Task: estimate the DFT-r2SCAN result for the (010) facet of Co₂NiPt₆ (Fmmm) (d_slab = 22.5 Å).
Answer: calculated band gap 0.00 eV

Q: What does DFT-HSE06 give for the (110) facet of MoW₅ (P4/mmm) (d_slab = 8.9 Å) (remark: doubtful)?
A: The near-Fermi-level density of states (DOS, window half-width ≈ 0.2 eV) is 0.639 states/eV per atom.